Computed values

[r2SCAN+U+rVV10 shifted to the HSE06 gap] Mn3CdI8 (space group R-3m, no. 166): refractive index at long wavelengths = 2.18, electronic permittivity = 4.76, refractive index at 589 nm = 2.27, birefringence at long wavelengths = 0.055, birefringence at 589 nm = 0.069, onset of direct absorption at 1 per μm = 3.27 eV
[r2SCAN shifted to the HSE06 gap] vanadium dioxide fluoride (VO2F) (space group Cc, no. 9): refractive index at long wavelengths = 2.17, electronic permittivity = 4.70, refractive index at 589 nm = 2.27, birefringence at long wavelengths = 0.164, birefringence at 589 nm = 0.167, Abbe number = 15
[r2SCAN+U+rVV10 shifted to the HSE06 gap] VPbI4 (space group C2/m, no. 12): refractive index at long wavelengths = 2.32, electronic permittivity = 5.40, refractive index at 589 nm = 2.47, birefringence at long wavelengths = 0.150, birefringence at 589 nm = 0.188, Abbe number = 12
[r2SCAN+U shifted to the HSE06 gap] MoLaO4 (space group Cmcm, no. 63): refractive index at long wavelengths = 2.12, electronic permittivity = 4.51, refractive index at 589 nm = 2.23, birefringence at long wavelengths = 0.080, birefringence at 589 nm = 0.067, onset of direct absorption at 1 per μm = 2.21 eV
[r2SCAN+U shifted to the HSE06 gap] MnNiMg30O32 (space group P4/mmm, no. 123): refractive index at long wavelengths = 1.71, electronic permittivity = 2.91, refractive index at 589 nm = 1.72, birefringence at long wavelengths = 0.019, birefringence at 589 nm = 0.026, Abbe number = 56
[r2SCAN+rVV10 shifted to the HSE06 gap] bismuth disulfide (BiS2) (space group C2/m, no. 12): refractive index at long wavelengths = 3.41, electronic permittivity = 11.6, refractive index at 589 nm = 4.39, birefringence at long wavelengths = 0.456, birefringence at 589 nm = 1.048, onset of direct absorption at 1 per μm = 1.92 eV
[r2SCAN+rVV10 shifted to the HSE06 gap] MgLaGeBr (space group R-3m, no. 166): refractive index at long wavelengths = 3.10, electronic permittivity = 9.61, refractive index at 589 nm = 4.23, birefringence at long wavelengths = 0.165, birefringence at 589 nm = 0.077, onset of direct absorption at 1 per μm = 1.56 eV
[r2SCAN shifted to the HSE06 gap] BeRhKH6 (space group P312, no. 149): refractive index at long wavelengths = 1.97, electronic permittivity = 3.87, refractive index at 589 nm = 2.03, birefringence at long wavelengths = 0.227, birefringence at 589 nm = 0.269, Abbe number = 21
[r2SCAN shifted to the HSE06 gap] NbSb3P6O24 (space group R3, no. 146): refractive index at long wavelengths = 1.77, electronic permittivity = 3.13, refractive index at 589 nm = 1.82, birefringence at long wavelengths = 0.016, birefringence at 589 nm = 0.016, onset of direct absorption at 1 per μm = 3.02 eV
[r2SCAN shifted to the HSE06 gap] EuCs2P2O7 (space group C2/c, no. 15): refractive index at long wavelengths = 1.64, electronic permittivity = 2.67, refractive index at 589 nm = 1.66, birefringence at long wavelengths = 0.025, birefringence at 589 nm = 0.025, Abbe number = 40
[r2SCAN+rVV10 shifted to the HSE06 gap] InHgBF4 (space group C2/m, no. 12): refractive index at long wavelengths = 2.38, electronic permittivity = 5.64, refractive index at 589 nm = 3.00, birefringence at long wavelengths = 0.780, birefringence at 589 nm = 1.700, onset of direct absorption at 1 per μm = 2.18 eV
[r2SCAN shifted to the HSE06 gap] GdLuP2O8 (space group I-4m2, no. 119): refractive index at long wavelengths = 1.71, electronic permittivity = 2.92, refractive index at 589 nm = 1.72, birefringence at long wavelengths = 0.064, birefringence at 589 nm = 0.066, Abbe number = 90
[r2SCAN+U+rVV10 shifted to the HSE06 gap] Mo2OF8 (space group C2/m, no. 12): refractive index at long wavelengths = 2.19, electronic permittivity = 4.78, birefringence at long wavelengths = 1.246, birefringence at 589 nm = 0.287, onset of direct absorption at 1 per μm = 1.75 eV, calculated onset above band gap = 0.11 eV
[r2SCAN+rVV10 shifted to the HSE06 gap] ThFr2Br6 (space group Fm-3m, no. 225): refractive index at long wavelengths = 1.82, electronic permittivity = 3.32, refractive index at 589 nm = 1.86, Abbe number = 32, onset of direct absorption at 1 per μm = 5.51 eV, calculated onset above band gap = 0.21 eV
[r2SCAN+rVV10 shifted to the HSE06 gap] Cd3TeS2 (space group Fdd2, no. 43): refractive index at long wavelengths = 2.46, electronic permittivity = 6.06, refractive index at 589 nm = 2.71, birefringence at long wavelengths = 0.006, birefringence at 589 nm = 0.034, onset of direct absorption at 1 per μm = 1.77 eV
[r2SCAN shifted to the HSE06 gap] ScLi2Cl5 (space group Cmcm, no. 63): refractive index at long wavelengths = 1.72, electronic permittivity = 2.95, refractive index at 589 nm = 1.75, birefringence at long wavelengths = 0.053, birefringence at 589 nm = 0.059, Abbe number = 32
[r2SCAN+rVV10 shifted to the HSE06 gap] C5H8NO8PSr2 (space group P-1, no. 2): refractive index at long wavelengths = 1.61, electronic permittivity = 2.59, refractive index at 589 nm = 1.62, birefringence at long wavelengths = 0.077, birefringence at 589 nm = 0.080, Abbe number = 63
[r2SCAN shifted to the HSE06 gap] ScCu3Te3 (space group R-3, no. 148): refractive index at long wavelengths = 3.54, electronic permittivity = 12.5, refractive index at 589 nm = 4.24, birefringence at long wavelengths = 0.209, birefringence at 589 nm = 0.019, onset of direct absorption at 1 per μm = 1.43 eV
[r2SCAN+rVV10 shifted to the HSE06 gap] Ba2OSe (space group Cmc21): refractive index at long wavelengths = 2.05, electronic permittivity = 4.20, refractive index at 589 nm = 2.15, birefringence at long wavelengths = 0.043, birefringence at 589 nm = 0.070, Abbe number = 13
[r2SCAN shifted to the HSE06 gap] MgCuLi2F6 (space group P1, no. 1): refractive index at long wavelengths = 1.41, electronic permittivity = 1.98, refractive index at 589 nm = 1.41, birefringence at long wavelengths = 0.036, birefringence at 589 nm = 0.038, Abbe number = 100
[r2SCAN shifted to the HSE06 gap] platinum(IV) selenide (PtSe2) (space group Pnma, no. 62): refractive index at long wavelengths = 4.55, electronic permittivity = 20.7, refractive index at 589 nm = 4.80, birefringence at long wavelengths = 0.494, birefringence at 589 nm = 0.635, onset of direct absorption at 1 per μm = 0.89 eV
[r2SCAN shifted to the HSE06 gap with spin–orbit coupling] cubic lead scandium tantalum oxide: refractive index at long wavelengths = 2.48, electronic permittivity = 6.15, refractive index at 589 nm = 2.61, Abbe number = 15, onset of direct absorption at 1 per μm = 3.24 eV, calculated onset above band gap = 0.00 eV; vs expt.: Pb2ScTaO6 (perovskite): refractive index 2.471 (single crystal, at 633 nm, prism critical angle)
[r2SCAN+rVV10 shifted to the HSE06 gap] WTe2 (space group P-6m2): refractive index at long wavelengths = 3.53, electronic permittivity = 12.4, refractive index at 589 nm = 4.42, birefringence at long wavelengths = 0.880, birefringence at 589 nm = 1.666, onset of direct absorption at 1 per μm = 1.45 eV
[r2SCAN+U shifted to the HSE06 gap] A-site-ordered perovskite Fe4Cu3ErO12 (remark: 4f levels left out): refractive index at long wavelengths = 2.85, electronic permittivity = 8.10, refractive index at 589 nm = 4.17, onset of direct absorption at 1 per μm = 2.04 eV, calculated onset above band gap = 0.00 eV, onset of direct absorption at 10 per μm = 2.17 eV